First-principles data

TiAlI6 (R3)
functional: rVV10
density: 4.851 g/cm³
mean distance to the nearest neighbour: 2.808 Å
lattice constant a: 7.062 Å
lattice constant c: 19.89 Å
mean distance from the Al site to its 6 nearest neighbours: 2.807 Å

HfMoO5 (Pmn21), uniaxial [010] strain of -1.2%
functional: HSE06@PBE
computed smallest direct gap: 2.436 eV